Simulation summary

crystal  space group  observed  functional  result
Li8GeO6  P63cm  -  PET-MAD-S 1.6 (machine-learned potential)  elastic constant C44 62.61 GPa; Hill-averaged Poisson ratio 0.219; v_L (polycrystal) 7.625 km/s; polycrystalline transverse sound velocity 4.574 km/s; Θ_D (elastic) 718.7 K
Y3Sc3InN7  R3m  -  PET-OMat-S (machine-learned potential)  elastic constant C44 99.15 GPa; Hill-averaged Poisson ratio 0.230; v_L (polycrystal) 7.504 km/s; polycrystalline transverse sound velocity 4.444 km/s; Θ_D (elastic) 621.9 K
In5AlAs2Sb4  P3m1  -  PET-OMAD-S (machine-learned potential)  elastic constant C44 19.22 GPa; Hill-averaged Poisson ratio 0.303; empirical Vickers hardness estimate 3.164 GPa; v_L (polycrystal) 3.691 km/s; polycrystalline transverse sound velocity 1.961 km/s; Θ_D (elastic) 206.7 K
Sb2Te3  R-3m  -  LDA  elastic constant C44 42.78 GPa; Hill-averaged Poisson ratio 0.249
CV2  P-3m1  VC0.5 (alloy, orthorhombic, Pbcn): Debye temperature = 490 K (calorimetric)  PET-MAD-S 1.6 (machine-learned potential)  elastic constant C44 64.06 GPa; Hill-averaged Poisson ratio 0.268; v_L (polycrystal) 7.933 km/s; polycrystalline transverse sound velocity 4.465 km/s; Θ_D (elastic) 670.2 K
MgZn5STe5  P3m1  -  PET-MAD-S 1.6 (machine-learned potential)  elastic constant C44 17.48 GPa; Hill-averaged Poisson ratio 0.299; v_L (polycrystal) 3.871 km/s; polycrystalline transverse sound velocity 2.072 km/s; Θ_D (elastic) 227.6 K
CuFe  P-6m2  -  EAM (force field)  elastic constant C44 25.94 GPa; Hill-averaged Poisson ratio 0.385; v_L (polycrystal) 4.634 km/s; polycrystalline transverse sound velocity 2.005 km/s; Θ_D (elastic) 295.0 K
Ba2MnCoO6  P4/mmm  -  MACE-MPA-0 (machine-learned potential)  elastic constant C44 72.66 GPa
ZnSiPAs  P3m1  -  GGA-PBEsol  elastic constant C44 29.96 GPa
InScN2  P3m1  -  PET-MAD-S 1.6 (machine-learned potential)  elastic constant C44 53.79 GPa
Cu2TiWO6  R-3  -  PET-MAD-S 1.6 (machine-learned potential)  elastic constant C44 96.73 GPa; Hill-averaged Poisson ratio 0.329; v_L (polycrystal) 6.663 km/s; polycrystalline transverse sound velocity 3.361 km/s; Θ_D (elastic) 514.1 K
In5GaN6  P31m  -  GGA-PBEsol  elastic constant C44 53.05 GPa; Hill-averaged Poisson ratio 0.316; empirical Vickers hardness estimate 9.045 GPa; v_L (polycrystal) 5.702 km/s; polycrystalline transverse sound velocity 2.958 km/s; Θ_D (elastic) 402.3 K
Hg6SSe4Te  P3m1  -  PET-OMat-S (machine-learned potential)  elastic constant C44 12.30 GPa; Hill-averaged Poisson ratio 0.340; v_L (polycrystal) 2.787 km/s; polycrystalline transverse sound velocity 1.372 km/s; Θ_D (elastic) 145.7 K
TaAs  I41md  -  GGA-PBEsol  elastic constant C44 91.61 GPa
InGaAl2N4  P-4m2  -  MACE-MPA-0+D3(BJ) (machine-learned potential)  elastic constant C44 129.1 GPa; Hill-averaged Poisson ratio 0.283; empirical Vickers hardness estimate 13.73 GPa; v_L (polycrystal) 7.604 km/s; polycrystalline transverse sound velocity 4.186 km/s; Θ_D (elastic) 610.5 K
In2GaSb3  P3m1  -  PET-OMat-S (machine-learned potential)  elastic constant C44 16.51 GPa
Cu3Se2  P4mm  -  PET-OMAD-S (machine-learned potential)  elastic constant C44 18.26 GPa; Hill-averaged Poisson ratio 0.366; v_L (polycrystal) 3.901 km/s; polycrystalline transverse sound velocity 1.794 km/s; Θ_D (elastic) 238.4 K
SrVAs2  I4/mmm  -  GGA-PBEsol  elastic constant C44 44.71 GPa
PdNiCo2Sn4  P-3m1  -  SevenNet-l3i5 (machine-learned potential)  elastic constant C44 52.69 GPa; Hill-averaged Poisson ratio 0.409
ordered Mg0.5Zn0.5Se  P4/mmm  -  GGA-PBE  elastic constant C44 37.44 GPa; Hill-averaged Poisson ratio 0.264; v_L (polycrystal) 4.707 km/s; polycrystalline transverse sound velocity 2.667 km/s; Θ_D (elastic) 324.4 K
Sr2ZrSnO6  P4mm  -  rigid-ion Morse (force field)  elastic constant C44 79.06 GPa; Hill-averaged Poisson ratio 0.257; v_L (polycrystal) 7.217 km/s; polycrystalline transverse sound velocity 4.125 km/s; Θ_D (elastic) 566.8 K
Al3PAs2  P3m1  -  PET-OMat-S (machine-learned potential)  elastic constant C44 37.06 GPa
Fe2PI  R-3m  -  PET-OMat-S (machine-learned potential)  elastic constant C44 31.08 GPa; Hill-averaged Poisson ratio 0.119; v_L (polycrystal) 3.777 km/s; polycrystalline transverse sound velocity 2.485 km/s; Θ_D (elastic) 319.7 K
AgPb4Se4S4  R3m  -  PET-OMAD-S (machine-learned potential)  elastic constant C44 7.63 GPa